Simulation summary

[PBE] In2S2Se (space group C2) (remark: without LO-TO splitting): ω_max(Γ) = 303 cm-1
[PBE] ordered Zr0.5Ti0.5O2 (space group P2/c), (001)-oriented surface, 7.6 Å film: valence band maximum below the vacuum level = 5.94 eV
[r²SCAN] tungsten digermanide (WGe2) (space group I4/mmm), (101)-oriented surface, 9.3 Å film (remark: doubtful: it includes the strain energy of another functional's geometry): surface energy per unit area = 1.57 J m-2
[r²SCAN] ordered Ga0.5In0.5N (space group P3m1): lattice parameter a = 3.365 Å, unit-cell parameter c = 5.509 Å
[PBE] Pt3PdGe2Si2 (space group Pm), neutral Ge vacancy (next to 1 Pd, 5 Pt and 2 Si), 32-atom cell: average DOS within approximately ±0.4 eV of the Fermi level = 0.251 states/eV per atom
[PBEsol] CoCu (space group P-6m2), (11-20) surface, 8.6 Å film: surface energy per unit area = 2.30 J m-2
[PET-OMAD-S+D3(BJ) (machine-learned potential)] BiSb3Se3Te3 (space group Cm): heat of formation = -0.19 eV per atom
[rev-vdW-DF2] Al4Ba (space group I4/mmm), aluminum-site germanium (Ge_Al) (5-fold site), under +1.5% of biaxial strain in the (001) plane, 1 in 20: average DOS within approximately ±0.4 eV of the Fermi level = 0.300 states/eV per atom